We ran r2SCAN on F6 Rb1 V1 (R-3) (no spin) and found that its average volume per atom is 16.0 Å3/atom.
We ran r2SCAN+rVV10 on Cu1 Lu1 Se3 Sr1 (Cmcm) and found that its density is 6.68 g/cm^3, its energy relative to competing phases is -36 meV atom⁻¹ and its cohesion energy is 4.89 eV per atom.
We ran r2SCAN on Al1 Ba1 Ca1 O6 Ru1 (P1) and found that its average volume per atom is 11.6 Å3/atom.
We ran r2SCAN+rVV10 on I2 S6 Se2 (C2/c) and found that its density is 3.20 g/cm^3 and its cohesion energy is 2.64 eV per atom.
When Al1 Cu1 Li2 P2 (I-42d) is calculated with HSE06, the calculated energy band gap is 1.54 eV.
When K2 Mn1 S2 (Ibam) is calculated with r2SCAN, the net spin moment is 0.00 μB per atom.
When RbTlMnF5 (Pmmm) is calculated with r2SCAN+U, the largest atomic magnetic moment is 3.29 μB, the J<sub>s</sub> is 0.00 T and the magnetic energy difference ΔE = E<sub>other</sub> − E<sub>FM</sub> (lowest-energy other order) is -43 meV per magnetic atom.
When InP (P42/mnm) is calculated with r2SCAN+rVV10, the enthalpy of formation is -0.27 eV per atom. Experimentally, InP (sphalerite, F-43m) has a formation enthalpy of -22 kcal/mol (298 K).
When KNiAs (P4/nmm) is calculated with r2SCAN, the average volume per atom is 22.0 Å3/atom.
We ran r2SCAN on As2 Ni1 Rb2 (Pnma) and found that its net spin moment is 0.00 μB per atom.
When YNi3P2 (P6/mmm) is calculated with r2SCAN, the net spin moment is 0.00 μB per atom.
When Cl1 F3 Ge1 (R3m) is calculated with r2SCAN, the enthalpy of formation is -2.12 eV per atom.
When Ca1 F5 Ti1 (C2/c) is calculated with a test of r2SCAN+U's magnetic order (no splitting calculated), the mean AM spin splitting at the HSE06 level is 0.000 eV.
When B2 Mo1 O6 V1 (R-3) is calculated with r2SCAN+U, the enthalpy of formation is -2.51 eV per atom.
We ran r2SCAN+rVV10 on Pd2 S4 Si1 (P4/nmm) and found that its calculated energy band gap is 0.91 eV.
When Cd1 Cr1 O7 S1 (P2<sub>1</sub>) is calculated with r2SCAN, the enthalpy of formation is -1.56 eV per atom.
We ran r2SCAN on Mn9 Pb1 Pd10 (P4/m) and found that its average volume per atom is 15.3 Å3/atom.
When Ge2 Li2 Si2 Zn1 (I-4) is calculated with r2SCAN, the average volume per atom is 17.1 Å3/atom.
We ran r2SCAN+U+rVV10 on K2CuMnBr6 (P21/c) and found that its net spin moment is 0.40 μB per atom.
When Cr1 Li1 O6 Ti2 (R3) is calculated with r2SCAN, the calculated direct gap E<sub>g</sub>^dir is 2.18 eV.
When Eu1 S5 Zr4 (P-6m2) is calculated with r2SCAN, the calculated energy band gap is 0.00 eV.
When RbY2SbS5 (Cmc21) is calculated with the RPA on formation and cohesion (on PBEsol's orbitals), the RPA formation energy is -1.67 eV per atom and the cohesive energy E<sub>coh</sub> from ACFDT-RPA is 4.44 eV per atom.
We ran r2SCAN on Ag1 Cs1 Hg1 Se2 (Cmme) and found that its net spin moment is 0.00 μB per atom.
When Mo1 N1 S1 (R-3m) is calculated with r2SCAN+rVV10, the net spin moment is 0.00 μB per atom.